Calculations on Mg2Pt3Cu (Cmmm) with DFT (r2SCAN) yield a reflectance at 450 nm of 55 %, a reflectance at 550 nm of 57 %, a reflectance at 633 nm of 58 % and a reflectance at 650 nm of 59 %.

Calculations on Sc3MgC (P63/mmc) with DFT (r2SCAN) yield a reflectance at 450 nm of 38 %, a reflectance at 550 nm of 45 %, a reflectance at 633 nm of 47 % and a reflectance at 650 nm of 46 %.

Calculations on YV2B6 (P6/mmm) with DFT (r2SCAN) yield a reflectance at 450 nm of 48 %, a reflectance at 550 nm of 50 %, a reflectance at 633 nm of 51 % and a reflectance at 650 nm of 51 %.

Calculations on CeRu2Ge2 (I4/mmm) with DFT (r2SCAN) yield a reflectance at 450 nm of 45 %, a reflectance at 550 nm of 51 %, a reflectance at 633 nm of 49 % and a reflectance at 650 nm of 49 %.

With DFT (r2SCAN), we obtain for ScHf2AgN (P4/mmm) a reflectance at 450 nm of 50 %, a reflectance at 550 nm of 46 %, a reflectance at 633 nm of 48 % and a reflectance at 650 nm of 48 %.

Calculations on SrCoGa4 (Pmma) with DFT (r2SCAN) yield a reflectance at 450 nm of 56 %, a reflectance at 550 nm of 56 %, a reflectance at 633 nm of 56 % and a reflectance at 650 nm of 55 %.

Calculations on Sr2AgGeSi2 (Fmmm) with DFT (r2SCAN) yield a reflectance at 450 nm of 46 %, a reflectance at 550 nm of 42 %, a reflectance at 633 nm of 39 % and a reflectance at 650 nm of 39 %.

Calculations on V2WCr (P4/mmm) with DFT (r2SCAN) yield a reflectance at 450 nm of 58 %, a reflectance at 550 nm of 59 %, a reflectance at 633 nm of 57 % and a reflectance at 650 nm of 57 %.